DFT results

Task: estimate the r2SCAN meta-GGA result for D1a Ni₄Mo.
Answer: ⟨q_Bader⟩(Mo) 0.78 e and ⟨q_Bader⟩(Ni) -0.20 e

Q: What does r2SCAN+rVV10 give for C₁₀H₆O₂S₂ [P2₁/c, no. 14]?
A: The ⟨q_Bader⟩(C) is 0.10 e, the ⟨q_Bader⟩(H) is 0.11 e, the ⟨q_Bader⟩(O) is -1.17 e and the ⟨q_Bader⟩(S) is 0.35 e.

Task: estimate the r2SCAN+rVV10 result for Sr₂GeAsP [P2₁/m, no. 11].
Answer: ⟨q_Bader⟩(Sr) 1.42 e, ⟨q_Bader⟩(Ge) -0.20 e, ⟨q_Bader⟩(As) -1.45 e and ⟨q_Bader⟩(P) -1.18 e

Task: estimate the r2SCAN meta-GGA result for SnGa₂Ba₃O₈ [P3̄m1, no. 164].
Answer: ⟨q_Bader⟩(Ba) 1.59 e, ⟨q_Bader⟩(Ga) 1.88 e, ⟨q_Bader⟩(Sn) 2.59 e and ⟨q_Bader⟩(O) -1.39 e

Task: estimate the r2SCAN+rVV10 result for CsRbPtTe2 [Imm2].
Answer: ⟨q_Bader⟩(Cs) 0.73 e, ⟨q_Bader⟩(Rb) 0.78 e, ⟨q_Bader⟩(Pt) -0.52 e and ⟨q_Bader⟩(Te) -0.50 e

Task: estimate the r2SCAN meta-GGA result for Co6CuGa5 [Immm].
Answer: ⟨q_Bader⟩(Co) -0.24 e, ⟨q_Bader⟩(Cu) -0.03 e and ⟨q_Bader⟩(Ga) 0.30 e

Task: estimate the r2SCAN+rVV10 result for HgAg₂Rb₂Cl₆ [R3̄m, no. 166].
Answer: ⟨q_Bader⟩(Rb) 0.90 e, ⟨q_Bader⟩(Ag) 0.52 e, ⟨q_Bader⟩(Hg) 0.95 e and ⟨q_Bader⟩(Cl) -0.63 e

Task: estimate the r2SCAN meta-GGA result for Ir₂Mg₃Ca₄ [C2/m, no. 12].
Answer: ⟨q_Bader⟩(Ca) 1.20 e, ⟨q_Bader⟩(Mg) 0.72 e and ⟨q_Bader⟩(Ir) -3.48 e

Task: estimate the r2SCAN+rVV10 result for C₉H₁₂F₉OP [R3c, no. 161].
Answer: ⟨q_Bader⟩(C) 0.39 e, ⟨q_Bader⟩(H) 0.08 e, ⟨q_Bader⟩(P) 3.19 e, ⟨q_Bader⟩(O) -1.53 e and ⟨q_Bader⟩(F) -0.68 e

Q: What does r2SCAN meta-GGA give for TiHf₂ [Pnma, no. 62]?
A: The ⟨q_Bader⟩(Hf) is 0.02 e and the ⟨q_Bader⟩(Ti) is -0.03 e.

Q: What does r2SCAN+rVV10 give for Rb2Pa2NpSe6 [C2/m]?
A: The ⟨q_Bader⟩(Rb) is 0.81 e, the ⟨q_Bader⟩(Pa) is 2.00 e, the ⟨q_Bader⟩(Np) is 1.80 e and the ⟨q_Bader⟩(Se) is -1.24 e.

Q: What does r2SCAN meta-GGA give for La2Ir3PtSn4 [P-4m2]?
A: The ⟨q_Bader⟩(La) is 1.65 e, the ⟨q_Bader⟩(Ir) is -1.41 e, the ⟨q_Bader⟩(Pt) is -1.02 e and the ⟨q_Bader⟩(Sn) is 0.48 e.

Q: What does r2SCAN meta-GGA give for Pd8As2Te [C2/m]?
A: The ⟨q_Bader⟩(Pd) is -0.08 e, the ⟨q_Bader⟩(As) is 0.17 e and the ⟨q_Bader⟩(Te) is 0.27 e.

Q: What does r2SCAN meta-GGA give for AuScY₂N [P4/mmm, no. 123]?
A: The ⟨q_Bader⟩(Y) is 1.68 e, the ⟨q_Bader⟩(Sc) is 1.50 e, the ⟨q_Bader⟩(Au) is -2.82 e and the ⟨q_Bader⟩(N) is -2.05 e.

Q: What does r2SCAN meta-GGA give for Cu4Au4Ge [I4/mmm]?
A: The ⟨q_Bader⟩(Cu) is 0.23 e, the ⟨q_Bader⟩(Au) is -0.34 e and the ⟨q_Bader⟩(Ge) is 0.45 e.

Q: What does r2SCAN meta-GGA give for Ag₅LaCl₈ [I4̄, no. 82]?
A: The ⟨q_Bader⟩(Ag) is 0.63 e, the ⟨q_Bader⟩(La) is 2.12 e and the ⟨q_Bader⟩(Cl) is -0.66 e.

Q: What does r2SCAN meta-GGA give for Al₄PtYGe₂ [R3̄m, no. 166]?
A: The ⟨q_Bader⟩(Y) is 1.72 e, the ⟨q_Bader⟩(Pt) is -4.51 e, the ⟨q_Bader⟩(Al) is 1.90 e and the ⟨q_Bader⟩(Ge) is -2.41 e.

Task: estimate the r2SCAN meta-GGA result for Ag₂As₂O₇ [C2/c, no. 15].
Answer: ⟨q_Bader⟩(Ag) 1.12 e, ⟨q_Bader⟩(As) 2.81 e and ⟨q_Bader⟩(O) -1.12 e

Task: estimate the r2SCAN+rVV10 result for Bi₃SeBr₇ [P3m1, no. 156].
Answer: ⟨q_Bader⟩(Bi) 1.41 e, ⟨q_Bader⟩(Se) -0.65 e and ⟨q_Bader⟩(Br) -0.51 e

Q: What does r2SCAN+rVV10 give for C₂₀H₁₈Br₂O₄ [P1̄, no. 2]?
A: The ⟨q_Bader⟩(C) is 0.18 e, the ⟨q_Bader⟩(H) is 0.08 e, the ⟨q_Bader⟩(O) is -1.19 e and the ⟨q_Bader⟩(Br) is -0.18 e.

Task: estimate the r2SCAN meta-GGA result for AuCu₄La₂Ge₃ [P4̄m2, no. 115].
Answer: ⟨q_Bader⟩(La) 1.58 e, ⟨q_Bader⟩(Cu) -0.19 e, ⟨q_Bader⟩(Au) -0.75 e and ⟨q_Bader⟩(Ge) -0.55 e

Q: What does r2SCAN meta-GGA give for AlNi₁₂V₃ [P6̄m2, no. 187]?
A: The ⟨q_Bader⟩(V) is 1.17 e, the ⟨q_Bader⟩(Ni) is -0.46 e and the ⟨q_Bader⟩(Al) is 2.06 e.

Q: What does r2SCAN meta-GGA give for ScCu2Si3 [C2/m]?
A: The ⟨q_Bader⟩(Sc) is 1.60 e, the ⟨q_Bader⟩(Cu) is -0.60 e and the ⟨q_Bader⟩(Si) is -0.14 e.

Q: What does r2SCAN meta-GGA give for CeRu4P12 [Im-3]?
A: The ⟨q_Bader⟩(Ce) is 1.70 e, the ⟨q_Bader⟩(Ru) is 0.06 e and the ⟨q_Bader⟩(P) is -0.16 e.

Task: estimate the r2SCAN meta-GGA result for Al₃Au₃La [Pmmn, no. 59].
Answer: ⟨q_Bader⟩(La) 1.60 e, ⟨q_Bader⟩(Au) -2.19 e and ⟨q_Bader⟩(Al) 1.66 e

Q: What does r2SCAN meta-GGA give for Sn₄Mn₆YGe₂ [P6/mmm, no. 191]?
A: The ⟨q_Bader⟩(Y) is 1.64 e, the ⟨q_Bader⟩(Mn) is 0.29 e, the ⟨q_Bader⟩(Sn) is -0.34 e and the ⟨q_Bader⟩(Ge) is -1.00 e.

Q: What does r2SCAN+rVV10 give for Bi₂Mn₂Ca [P3̄m1, no. 164]?
A: The ⟨q_Bader⟩(Ca) is 1.41 e, the ⟨q_Bader⟩(Mn) is 0.69 e and the ⟨q_Bader⟩(Bi) is -1.40 e.

Q: What does r2SCAN+rVV10 give for PdC₁₀N₂H₁₀Cl₆ [P1̄, no. 2]?
A: The ⟨q_Bader⟩(N) is -1.36 e, the ⟨q_Bader⟩(H) is 0.23 e, the ⟨q_Bader⟩(Pd) is 0.66 e, the ⟨q_Bader⟩(C) is 0.24 e and the ⟨q_Bader⟩(Cl) is -0.44 e.

Task: estimate the r2SCAN+rVV10 result for Sc₃I₇Br [P3m1, no. 156].
Answer: ⟨q_Bader⟩(Sc) 1.73 e, ⟨q_Bader⟩(I) -0.64 e and ⟨q_Bader⟩(Br) -0.74 e

Task: estimate the r2SCAN meta-GGA result for Pd₄Sc₃Ca [P4/mmm, no. 123].
Answer: ⟨q_Bader⟩(Ca) 1.32 e, ⟨q_Bader⟩(Sc) 1.60 e and ⟨q_Bader⟩(Pd) -1.53 e

Q: What does r2SCAN meta-GGA give for Sc3Co2Si7 [Cmmm]?
A: The ⟨q_Bader⟩(Sc) is 1.54 e, the ⟨q_Bader⟩(Co) is -1.45 e and the ⟨q_Bader⟩(Si) is -0.24 e.

Task: estimate the r2SCAN meta-GGA result for Cu₂Ni₃La [P6/mmm, no. 191].
Answer: ⟨q_Bader⟩(La) 1.49 e, ⟨q_Bader⟩(Ni) -0.34 e and ⟨q_Bader⟩(Cu) -0.24 e